Simulation summary

Compound	Symmetry	Case	Method	Remark	Result
gas-phase dissociation Ir(hfac)(C2H4)⁺ → Ir(hfac) + C2H4⁺	-	hfac: hexafluoroacetylacetonato	ωB97M-V//ωB97X-D3(BJ)	not checked against measurements	dissociation energy at 0 K 5.04 eV
a-GaZnO (Ga:Zn = 5:1)	-	O atom (bonded to 2 Ga and 1 Zn; 2.78 Å from the defect) at interstitial H (charge -1; as H on metal; nearest metals Ga at 1.5 Å, Ga at 2.0 Å, Ga at 3.2 Å, Zn at 3.3 Å and Ga at 3.6 Å)	r2SCAN	not checked against measurements; a learned potential made the glass; usually not the lowest form at this charge; includes a lasting rearrangement of the glass; without the cell's charged background, about 0.2 eV higher per unit of positive charge; with the core hole its sign may differ	O 1s binding energy shift in the initial-state approximation, relative to the O mean in the pristine film 0.33 eV; initial-state contribution to the O 1s binding energy shift, referenced to the same atom with no defect present 0.16 eV
bare tungsten(110)	-	reaction AlMe3 → AlMe2* + Me* (AlMe3 = trimethylaluminium) at a full inhibitor layer of butanethiol (bound by BuSH → C4H9* + S* + ½ H2; 2.7 per nm²), 1.48 nm² supercell, gas pressure 10 Pa	transition-state theory on rev-vdW-DF2//r²SCAN+rVV10	not checked against measurements; from a constrained structure, not a true saddle; the inhibitors move aside, over an unknown barrier; the product can fall back, so it assumes a further step that takes 1 s; the top may be a constrained point on the way into the layer; with estimated vibrations	log10 of the net rate per site in s⁻¹ at 150 °C, ignoring competing reactions -5.0; log10 of the net rate per site in s⁻¹ at 250 °C, ignoring competing reactions -6.9; log10 of the net rate per site in s⁻¹ at 350 °C, ignoring competing reactions -8.2
gas-phase protolysis Rh(C2H4)2Cp + N2H4 → Rh(NH2NH)(C2H4)2 + CpH	-	-	transition-state theory with Eckart tunneling on ωB97M-V//ωB97X-D3(BJ)	this method missed its lab check on rates	log10 per-collision reaction probability (HPL, 100 °C) -26.3; log10 per-collision reaction probability (HPL, 200 °C) -22.0; log10 per-collision reaction probability (HPL, 300 °C) -19.1; log10 per-collision reaction probability (HPL, 400 °C) -17.1
amorphous Si₂N₂O (1.7 NH₂/nm², 3.4 OH/nm², 3.4 NH/nm²)	-	reaction N-H* + Si3H8 → N-SiH2(SiH3)* + SiH4, A = 1.18 nm² per cell	r²SCAN+rVV10	this method missed its lab check on barriers; its edge-sharing tetrahedra may be unusually reactive; one patch of a glass that a learned potential made; the slab has a lower form	reaction barrier from the adsorbed state 1.73 eV; transition-state energy referenced to the reactants at infinite separation 1.15 eV
elementary step HCO* → CO* + H* at the Al/Ir-terminated (110) surface of IrAl	-	-	rev-vdW-DF2	-	r(C···H) of the scissile bond in the transition structure 1.20 angstrom; modulus of the imaginary harmonic frequency of the transition structure on a rigid slab 150 1/cm; net QTAIM charge on the adsorbate in the transition state -0.24 e; zero-point energy contribution to the forward activation barrier -0.10 eV
adsorbate-free Mo(110)	-	reaction N2H4 → NH2* + NH2* (dissociative adsorption), A = 1.12 nm² per surface cell	rev-vdW-DF2//r²SCAN+rVV10	r2SCAN+rVV10 missed its lab check on barriers	energy barrier measured from the adsorbed state 0.28 eV; apparent barrier referenced to separated reactants -1.45 eV; Ea,rev 2.88 eV
O-deficient Si-doped monoclinic ZrO₂ (P21/c), 6.25% of cations replaced by Si and 3.12% of O sites vacant without charge compensation	-	stress-free, Zr₃₀Si₂O₆₂ SQS supercell, one configuration	r²SCAN+rVV10	not checked against measurements	arithmetic mean of the Voigt and Reuss bulk moduli 196 GPa; Hill shear modulus, GH 84 GPa
reaction Ru(C2H5)Cp(CO)2* → Ru(CH3CH)Cp(CO)2* + H* on Ru(0001) precovered with 10.1 H per nm²	-	in-plane cell area 1.59 nm²	rev-vdW-DF2	the search may have missed a lower arrangement of the layer; further bonds break past the saddle	r(C···H) of the scissile bond in the transition structure 1.48 angstrom; modulus of the imaginary harmonic frequency of the transition structure on a rigid slab 610 1/cm; net QTAIM charge on the adsorbate in the transition state -0.73 e; zero-point energy contribution to the forward activation barrier -0.15 eV
4H-SiC	P6₃mc	chlorine-hydrogen pair (Cl_C–Hᵢ), 4H, charge state -1, S = 1/2, C(h) site, approx. C1 symmetry	HSE06	-	total carbon spin population 0.32 electrons; total chlorine spin population 0.02 electrons; total hydrogen spin population 0.00 electrons; total silicon spin population 0.67 electrons
beta-Ga2O3	C2/m	Fe on Ga's site, octahedral Ga site, charge +2, 3 unpaired electrons, no free-carrier scattering, 1e20 defects/cm³, averaged over directions	PBEsol (partly with r²SCAN force constants) + T-matrix and Boltzmann transport	the same calculation in r2SCAN missed its lab check on dopants that give free carriers; leaves out scattering by the defect's spin or reorientation; the change in the bonds probably reaches beyond the atoms calculated; sensitive to a small gap between the defect's levels	lattice thermal conductivity at room temperature with defect scattering from the mass difference only 16.9 W m-1 K-1
the gas-phase reaction GeCl3(NMe2) → GeHCl3 + MeN=CH2	-	-	ωB97M(2)//PBE0-D3(BJ)	not checked against measurements	ΔH‡ (298 K), one step 313.8 kJ mol⁻¹
SnF₄(001)	-	reaction SnCl3* + F* + HCl(g) → SnCl4* + HF(g) at a top Sn atom (originally bonded to 6 F), surface area of 1.65 nm² per cell	r²SCAN+rVV10	not checked against measurements; a state may be metastable	reaction energy of ligand uptake 0.37 eV
O_i defect in amorphous In-Ga-Zn oxide, cation ratio In:Ga:Zn = 3:1:1	-	peroxide-type site, coordination in charge state 0: O_a (Ga 1.97 Å, In 2.19 Å), O_b (Zn 2.01 Å, In 2.20 Å)	HSE06 (relaxed in HSE06)	a learned potential made the glass; not checked against measurements, and a related check on crystals missed; one site in one model; a lower form of another sort isn't counted	transition level ε(0/-1) measured down from the CBM -0.27 eV; transition level ε(-1/-2) measured down from the CBM 1.11 eV; transition level ε(0/-1) measured from the VBM 2.34 eV; transition level ε(-1/-2) measured from the VBM 0.95 eV
fluorinated w-ZnO(101̄0) (11.9 F/nm²)	-	ligand transfer F* + SnCl4 → Cl* + SnFCl3, which hands Cl to a top Zn atom (originally bonded to 4 F and 1 O), surface area of 1.34 nm² per cell	HSE06-D3(BJ)//r²SCAN+rVV10	not checked against measurements; the surface is metastable, as it has a lower form	pre-reaction adsorption energy, negative for a bound state -0.91 eV; reaction energy at infinite separation of both reactants and products -0.27 eV; reaction energy to the adsorbed products, referenced to the separated reactants, excluding desorption -1.21 eV; E_des(product) 0.95 eV
aqueous conversion of [Ti(C6H8N3O2)(OH)3] (distorted octahedral, singlet, ligand bound by 1 amine N, 1 carboxyl O and 1 ring N, protonated at ring N) to [Ti(C6H8N3O2)(OH)3(H2O)] (octahedral, singlet, ligand bound by 1 amine N and 1 carboxyl O, protonated at ring N)	-	balanced by liquid water; ligand, in any protonation state: L-histidinate	PBE0-D3(BJ)/SMD//B3LYP-D4 with no outer waters	not checked against measurements	ΔG⦵ at 25 °C 21.8 kJ mol⁻¹